Simulation summary

With rev-vdW-DF2, we obtain for an ordered monolayer of the phosphonic acid C12H24F3O3P (R-PO(OH)2 → RPO3H* + ½ H2, R = 12,12,12-trifluorododecyl) on bare Cu(100) (3.16 molecules per nm², 1 per cell) (remark: this kind of calculation missed its lab check; such changes were mostly too negative) a WF shift vs. uncoated substrate of -0.52 eV.

With rev-vdW-DF2//r2SCAN+rVV10, we obtain for the reaction Ga-N-H* + TiCl4 → Ga-N-TiCl3* + HCl (next cycle's ligand exchange; following N-H* + GaMe3 → N-GaMe2* + CH4 and then N-GaMe2* + NH3 → N-GaMe(NH2)* + CH4 and then N-GaMe(NH2)* + NH3 → N-Ga(NH2)2* + CH4; the grafted Ga is bonded to one N and one NH2 of the surface) on β-Si3N4(0001) functionalized with 6.0 NH2 and 6.0 NH per square nanometer (1.50 nm² supercell) (remark: r2SCAN+rVV10 missed its lab check on barriers; a higher saddle may lie on the way; the path ends above the lowest product, and the step's own rise may be far lower) an overall energy barrier including desorption (largest rise from any state to a subsequent one) of 1.76 eV.

With RPBE//rev-vdW-DF2, we obtain for the reaction Zr(CH3)2Cp2* → Zr(CH2)(CH3)Cp2* + H* on Si-terminated ZrSi2(021) (axes c < a < b) (remark: this method puts whole depositions too far uphill) a reaction energy with each species adsorbed separately of -0.64 eV.

Calculations on the band of the bend of OH bonded to Si (the higher in wavenumber of 2 such; one mode per cell) at the reacting site after the step O-H* + O-Hf(OH)3* → (O)2Hf(OH)2* + H2O (earlier: HfCl4 binds at O-H and loses Cl as HCl, then H2O replaces the grafted group's Cl with OH, releasing HCl (three times)) on amorphous SiO2 with 4.1 OH per nm² (1.5 nm² cell) with r2SCAN+rVV10 (remark: one small patch, and a learned potential made the glass; the product may have lower forms) yield a relative contribution of the named vibration to the band of 75 %.

With ωB97X-D3(BJ), we obtain for TS(MoCl4 + H2S → MoH(SH)Cl4, gas-phase oxidative addition) (triplet PES) a d(S–H) of the breaking bond of 3.54 Å, a MBO of the breaking S–H bond of 0.00, a bond-forming Mo···S distance of 2.56 Å, a forming-bond Mo-S Mayer BO of 0.61, a bond-forming Mo···H distance of 1.64 Å and a forming-bond Mo-H Mayer BO of 0.91.

With r²SCAN, we obtain for C on N's site next to P on Si's site in Si2N2O (Cmc21) (in its lowest form at each charge) (remark: the pair may not be bound; not checked against measurements) a lowest diagonal component of the elastic dipole tensor in its principal axes, for charge state -2 and a Fermi level at the valence band edge (positive if it swells the crystal) of 6.4 eV, a middle eigenvalue of the elastic dipole tensor, charge state -2, EF at the valence band maximum (positive for lattice expansion) of 12.5 eV and a P1 in the -2 charge state for EF = Ev (elastic dipole principal values ordered P1 ≥ P2 ≥ P3, positive for dilatation of the crystal) of 21.5 eV.

With r²SCAN, we obtain for an extra In atom in amorphous TaB2 (relaxed from the largest voids, mean over sites) (remark: this method missed its lab check; a learned potential made the glass; other atoms move most in some hops; single hops understate the barrier to diffusion) a lowest barrier for a single hop of 2.30 eV and a transition-state solution energy for the easiest hop, relative to bulk indium of 6.03 eV.

With DD-PBE0 on HSE06 geometries, we obtain for a Pd atom occupying a Hf lattice site in monoclinic hafnium oxide (P21/c) (charge -1, spin 1/2, about C1 symmetry, nucleus: O with 1 Pd at 1.97 Å and 2 Hf at 2.05 to 2.07 Å, 1.97 Å from the atom with the most spin) an isotropic hyperfine parameter a for ¹⁷O of -9.39 MHz, a ¹⁷O anisotropic HFCC A_aniso (A∥ = A_iso + 2A_aniso) of -3.39 MHz, an eQV_zz/h at the ¹⁷O nucleus of -6.60 MHz and an atomic spin population (Voronoi partitioning) of 0.015 electrons.

With TASK on r2SCAN geometries, we obtain for Si3Ge (P-4m2) with O on 6.25% of the Ge sites (7.5×10²⁰ cm⁻³) (ordered alloy, periodic array of neutral dopants, at the undoped r2SCAN lattice, site symmetry mm2, no spin-orbit coupling) (remark: not checked against measurements; one dopant per cell can't show mixed charge states) a number of itinerant carriers in the host bands per dopant of 0.00.

Calculations on an H atom (of a hydroxyl; nearest O at 0.981 and 2.10 Å; its O has Zn at 2.04 Å (which has 4 O), In at 2.19 Å (5 O), In at 2.48 Å (6 O)) at interstitial H (charge -1; as a hydroxyl; nearest metals Zn at 2.6 Å, In at 2.7 Å, In at 3.0 Å, In at 3.1 Å and In at 3.1 Å) in amorphous In-Ga-Zn oxide (In:Ga:Zn = 2:1:1) with HSE06 on r2SCAN geometries (remark: such values missed their lab check, which had only other elements; a learned potential made the glass; metals trap two of the electrons, and in HSE06 such forms are almost never as stable as charge +1; includes a lasting rearrangement of the glass) yield a ²H quadrupole coupling C_Q (eQV_zz/h) of 0.250 MHz and a quadrupolar asymmetry of 0.06.

With ωB97X-D3(BJ), we obtain for the reactant-side complex (gas-phase ligand exchange, ReCl5 + AlI3 → ReCl4I + AlClI2) (spin triplet) a S − S(separated reactants) at 298 K and 1 bar of -162.9 J/(mol K), a net charge of the first reactant fragment from Hirshfeld population analysis of 0.35 e and an excess of spin-up over spin-down electrons on the first reactant's atoms of 1.98.

With optB88-vdW//rev-vdW-DF2, we obtain for C2H5 adsorbed on Al-terminated Al3Ta(110) precovered with 4.3 C2H5 per nm² (surface cell area 1.4 nm²) (remark: the same calculation in rev-vdW-DF2 missed its lab check on clean surfaces) an energy of formation from CH4(g) and H2(g) of 1.34 eV and an adsorption energy penalty vs. the clean surface (positive = weaker binding) of 0.41 eV.

With r2SCAN on HSE06 geometries, we obtain for Zr on Al's site next to interstitial N in wurtzite AlN (P63mc) (charge +1, spin 1/2, about C1 symmetry, nucleus: Al with 4 N at 1.79 to 1.86 Å, 1.79 Å from the atom with the most spin) a ²⁷Al quadrupolar coupling constant of 5.34 MHz and an atomic spin population (Voronoi partitioning) of 0.003 electrons.

Calculations on an O atom (bonded to 1 Ta at 1.99 Å and 2 Hf at 2.11 to 2.34 Å; 2.6 Å from the defect's centre; 1.9 Å into the amorphous HfO2 from the electrode's outer plane) at O on N's site (0.9 Å outside the electrode's outer plane) in a stack of TaN(001)/a-HfO2/TaN(001) MIM structure with 4.8 added oxygen atoms per nm² with r2SCAN ΔSCF (remark: atoms' shifts narrowly missed their lab check; one small model of the interface; the stack has a lower, rebuilt form; the oxide's binding energies are probably too high) yield an O 1s core-electron binding energy (CEBE) from the Fermi level, with one-line calibration to experiment of 530.14 eV.

With r2SCAN ΔSCF on r2SCAN+rVV10 geometries, we obtain for an O atom (in C13H17HfO; bonded to C and Hf) of reacted Hf(MeCp)2Me(OMe) (split into C13H17HfO (on O) and CH3 (on Cu)) on bare Cu2O(111) surface (adsorbed at a surface density of 0.81 × 10¹⁴ per cm²) (remark: its lab check passed, but had no case like this; another termination may be more stable; the surface is metastable, as it has a lower form; includes a rearrangement of the slab; other products may be lower) an O 1s core-level shift excluding final-state screening, relative to the same line of the substrate of -0.59 eV.

Calculations on layered hexagonal (held flat) GaN with Be on 4.17% of the cation sites and Ti on 4.17% of the cation sites (stress-free, one quasi-random Ga44Be2Ti2N48 cell) with GGA-PBEsol (remark: not checked against measurements) yield a total energy difference with respect to the wurtzite phase of 413.5 meV per formula unit.